Formula & Space group & Case & Functional & Remark & Result \\
\hline
bare monoclinic HfO2(001) & - & C atom (bonded to 3 H and Si; one of 3 alike) of intact adsorbed SiHMe3, coverage 0.95 per nm² & r2SCAN on r2SCAN+rVV10 geometries & the surface is metastable, as it has a lower form; at best metastable, as a reacted form is lower & Bader atomic charge q(C) in the electronic ground state -0.81 e; QTAIM charge of C in the presence of the core hole, including the hole's charge -1.42 e; core-hole-induced increase in the adsorbate's Bader electron count (overestimates CT) 0.09; range of initial-state C 1s core-level shifts among like atoms (max − min) 0.08 eV \\
hexagonal lanthanum oxide & P-3m1 & vanadium-on-lanthanum substitution, spin state with total moment 3 μB for defect charge -1 and 4 μB for defect charge -2, metastable form of the defect at charge -2 & DD-r2SCAN & - & total mass-weighted distortion ΔQ (-1/-2) 2.97 amu^½ Å; maximum displacement of any atom between the q = -1 and q = -2 geometries 0.12 Å \\
W-O bond cleavage in WO$_{2}$(OH)-OWO$_{2}$OH by (COOH)2(aq), with WO$_{2}$(OH)-OWO$_{2}$OH as a model cluster for WO$_{3}$ & - & extra explicit waters: 3, etchant: 1 M, path: new group binds to the metal first & r2SCAN-D4/SMD//B3LYP-D4 & this method missed its lab check; the change with temperature is unreliable; the metal has fewer neighbors than in many solids, so may react far more easily than its film; the metal may hold too few waters; ωB97M-V's barriers on metals are below measured ones; forms with a further bridge, which can be much lower, were left out & log10 of the Eyring rate constant per bond (s⁻¹) at 80 °C and 1 M etchant 6.3 \\
HfZrO4 & Pc & Ag on Hf's site, net spin 1 μB at charge 0 and 0 μB at charge -1 & HISS & the host also self-traps holes; such values missed their lab check & vertical emission energy for radiative hole capture at charge state -1 0.46 eV; vertical optical transition energy for hole ionization at q = 0 3.04 eV \\
SnF$_{4}$(001) slab & - & reaction Sn(OCH3)* + F* + CH3OH(g) → Sn(OCH3)2* + HF(g) at a top Sn atom (originally bonded to 6 F), 1.65 nm² supercell & RPBE//r2SCAN+rVV10 & not checked against measurements & ΔE$_{rxn}$ for the ligand-uptake step 0.40 eV \\
clean Si(001)-2×1 & - & band of the Ge-H stretch of GeH3 bonded to Si (the higher in wavenumber of 2 such; one mode per cell) at the reacting site after the step GeH4(g) → GeH3* + H* (at the two atoms of one dimer (bare Si and bare Sn)), 2.4 nm² cell & PBEsol & not checked against measurements; the product may have lower forms & integrated IR absorption intensity per cell, polarised along the surface normal 31 km/mol \\
elementary step CH$_{2}$NCHCH* + * → CHCHN* + CH$_{2}$* on Al-terminated Ni$_{2}$Al$_{3}$(10-11) & - & - & rev-vdW-DF2 & not checked against measurements & Δ$_{r}$E for separately adsorbed species -0.79 eV \\
cobalt disilicide (CoSi$_{2}$) & Fm-3m & zinc-on-cobalt substitution ($\mathrm{Zn_{Co}}$) & RPBE on r2SCAN geometries & not checked against measurements & solution energy of Zn relative to bulk Zn and bulk Co 2.17 eV \\